DFT results

With r2SCAN+D3(BJ), we obtain for C18H10S4 in P-1 (at a pressure of 2 GPa) an a of 6.803 Å, a b-axis lattice constant of 7.072 Å, a unit cell dimension c of 7.935 Å, a crystallographic density Dx of 1.732 g/cc, a nearest-neighbor distance averaged over all atoms of 1.237 Å and a minimum first-shell coordination distance d_min of S of 1.643 Å. Calculations on Pd4AsN7 in R3 with r2SCAN yield an a of 7.458 Å, a unit cell dimension c of 9.075 Å, a crystallographic density Dx of 6.823 g/cc and a nearest-neighbor distance averaged over all atoms of 1.611 Å. With HSE06+D3, we obtain for CTe2 in P42/mnm (at a pressure of 2 GPa) an a of 6.533 Å, a unit cell dimension c of 4.372 Å, a crystallographic density Dx of 4.757 g/cc, a nearest-neighbor distance averaged over all atoms of 1.894 Å, a minimum first-shell coordination distance d_min of Te of 1.894 Å and a distance from Te to its farthest first-shell neighbor of 1.894 Å. With HSE06+D3, we obtain for CSe2 in P42/mnm an a of 5.821 Å, a unit cell dimension c of 6.323 Å, a crystallographic density Dx of 2.634 g/cc, a nearest-neighbor distance averaged over all atoms of 1.686 Å, a minimum first-shell coordination distance d_min of Se of 1.686 Å and a distance from Se to its farthest first-shell neighbor of 1.686 Å. Experiment gives LiNiO2 (R-3m) at ambient pressure a density of 4.78 g/cm³. Experiment gives LiNiO2 (rhombohedral, R-3m) at ambient pressure a = 2.88, c = 14.2 Å (hexagonal axes). Calculations on layered LiNiO2 in R-3m (at a pressure of 2 GPa) with r2SCAN yield an a of 2.846 Å, a unit cell dimension c of 13.98 Å, a crystallographic density Dx of 4.961 g/cc, a nearest-neighbor distance averaged over all atoms of 1.982 Å, a minimum first-shell coordination distance d_min of O of 1.948 Å and a distance from O to its farthest first-shell neighbor of 2.084 Å. With r2SCAN+D3(BJ), we obtain for ZrNb2MoS8 in P3m1 an a of 3.346 Å, a unit cell dimension c of 24.47 Å, a crystallographic density Dx of 4.404 g/cc and a nearest-neighbor distance averaged over all atoms of 2.478 Å. With r2SCAN, we obtain for Pd3Ag2 in P4/mmm (under biaxial strain of +2% in the (001) plane) an a of 2.851 Å, a unit cell dimension c of 19.58 Å, a crystallographic density Dx of 11.16 g/cc, a nearest-neighbor distance averaged over all atoms of 2.802 Å, a minimum first-shell coordination distance d_min of Pd of 2.750 Å and a distance from Pd to its farthest first-shell neighbor of 2.851 Å. With PBEsol, we obtain for YMn3Ga9 in C2/m an a of 5.085 Å, a b-axis lattice constant of 12.48 Å, a unit cell dimension c of 6.621 Å, a crystallographic density Dx of 7.486 g/cc, a nearest-neighbor distance averaged over all atoms of 2.554 Å and an angle between the a and c axes of the conventional cell of 111.5 deg. With HSE06, we obtain for BaTl2Se2O8 in R-3m an a of 5.930 Å, a unit cell dimension c of 22.81 Å, a crystallographic density Dx of 5.966 g/cc and a nearest-neighbor distance averaged over all atoms of 1.903 Å. With PBEsol, we obtain for Pd6NiAg in P4/mmm an a of 3.861 Å, a unit cell dimension c of 7.679 Å, a crystallographic density Dx of 11.68 g/cc, a nearest-neighbor distance averaged over all atoms of 2.681 Å, a minimum first-shell coordination distance d_min of Ni of 2.665 Å and a distance from Ni to its farthest first-shell neighbor of 2.730 Å. Calculations on Sr2RuCuZn6 in C2/m (under biaxial strain of +3% in the (001) plane) with r2SCAN yield an a of 11.46 Å, a b-axis lattice constant of 6.636 Å, a unit cell dimension c of 6.710 Å, a crystallographic density Dx of 5.789 g/cc, a nearest-neighbor distance averaged over all atoms of 2.566 Å and a minimum first-shell coordination distance d_min of Sr of 3.325 Å. Measurements on Ta2AlC (MAX phase, P63/mmc) at ambient pressure find a = 3.07, c = 13.8 Å. Measurements on Ta2AlC (P63/mmc) at ambient pressure find a density of 11.82 g/cm³ (theoretical density from lattice parameters). Calculations on Ta2AlC in P63/mmc (at a pressure of 15 GPa) with r2SCAN yield an a of 3.012 Å, a unit cell dimension c of 13.63 Å, a crystallographic density Dx of 12.43 g/cc and a nearest-neighbor distance averaged over all atoms of 2.301 Å. Calculations on SrRhPdO6 in P312 with r2SCAN yield an a of 5.181 Å, a unit cell dimension c of 5.369 Å, a crystallographic density Dx of 5.228 g/cc and a nearest-neighbor distance averaged over all atoms of 2.002 Å. With r2SCAN, we obtain for Sr4N2HCl in R-3m an a of 3.855 Å, a unit cell dimension c of 40.05 Å, a crystallographic density Dx of 4.011 g/cc and a nearest-neighbor distance averaged over all atoms of 2.699 Å. With r2SCAN, we obtain for SrMoF6 in R-3m an a of 7.248 Å, a unit cell dimension c of 7.164 Å, a crystallographic density Dx of 4.548 g/cc and a nearest-neighbor distance averaged over all atoms of 2.044 Å. With r2SCAN, we obtain for Sc2Hf5ZrN8 in I4/mmm an a of 6.387 Å, a unit cell dimension c of 9.032 Å, a crystallographic density Dx of 10.69 g/cc, a nearest-neighbor distance averaged over all atoms of 2.244 Å, a minimum first-shell coordination distance d_min of Sc of 2.258 Å and a distance from Sc to its farthest first-shell neighbor of 2.258 Å. With HSE06+D3, we obtain for CO2 in R-3m (remark: doubtful: two programs disagree under rVV10) an a of 5.412 Å and a unit cell dimension c of 5.481 Å. Calculations on TiMoIrO9 in P4mm with r2SCAN yield an a of 3.751 Å, a unit cell dimension c of 11.77 Å, a crystallographic density Dx of 4.813 g/cc and a nearest-neighbor distance averaged over all atoms of 1.839 Å. With r2SCAN, we obtain for Mg2AgO6I in R3 an a of 5.370 Å, a unit cell dimension c of 13.44 Å, a crystallographic density Dx of 5.630 g/cc and a nearest-neighbor distance averaged over all atoms of 1.960 Å. With PBEsol, we obtain for IrCo5 in P-62m an a of 4.343 Å, a unit cell dimension c of 4.053 Å, a crystallographic density Dx of 12.21 g/cc and a nearest-neighbor distance averaged over all atoms of 2.482 Å. Calculations on InSbSe2 in C2/m with HSE06 yield an a of 17.40 Å, a b-axis lattice constant of 4.062 Å, a unit cell dimension c of 6.899 Å, a crystallographic density Dx of 5.380 g/cc, a nearest-neighbor distance averaged over all atoms of 2.658 Å and an angle between the a and c axes of the conventional cell of 92.78 deg. With PBEsol, we obtain for Hf4NbFe5 in P4/mmm (spins ferromagnetic) an a of 3.078 Å, a unit cell dimension c of 15.40 Å, a crystallographic density Dx of 12.37 g/cc and a nearest-neighbor distance averaged over all atoms of 2.656 Å. As measured, KNbO3 (Amm2) has a = 4.007 Å (perovskite, on the paper's own axes) and a density of 4.59 g/cm³ (298 K). With HSE06, we obtain for KNbO3 in Amm2 an a of 3.946 Å, a b-axis lattice constant of 5.714 Å, a unit cell dimension c of 5.746 Å, a crystallographic density Dx of 4.615 g/cc, a nearest-neighbor distance averaged over all atoms of 2.057 Å and a minimum first-shell coordination distance d_min of Nb of 1.853 Å. With rev-vdW-DF2, we obtain for VPt2S6 in P-3m1 an a of 3.502 Å, a unit cell dimension c of 15.39 Å, a crystallographic density Dx of 6.436 g/cc, a nearest-neighbor distance averaged over all atoms of 2.396 Å, a minimum first-shell coordination distance d_min of Pt of 2.386 Å and a distance from Pt to its farthest first-shell neighbor of 2.387 Å.